Computed values

* aluminum (110) surface, bare before adsorption, with 17.8 × 10¹⁴ Br atoms/cm² adsorbed, removal of one surface atom as AlBr3(g), 0.90 nm² cell: RPBE//r²SCAN+rVV10 (remark: not checked against measurements; a rebuilt layer, which a real surface needn't reach; an upper bound) removal energy of the most easily removed site found, with surface species providing any ligands -3.51 eV
* (2×1) Si(100) with H on every dimer atom, one each, after 5.1 nm⁻² of the H is displaced by I, removal of one surface atom as SiI(g), 1.18 nm² cell: HSE06//r²SCAN+rVV10 (remark: not checked against measurements; an upper bound) removal energy of the most easily removed site found, with surface species providing any ligands 5.80 eV